Computed values

optB88-vdW//rev-vdW-DF2 predicts that CH3 adsorbed on a silicon-terminated C54 TiSi2(111) surface already carrying 1.7 C6H6 per square nanometer (1.82 nm² surface supercell) (remark: the same calculation in rev-vdW-DF2 missed its lab check on clean surfaces) has an adsorbate binding energy (negative = attractive) of -2.11 eV.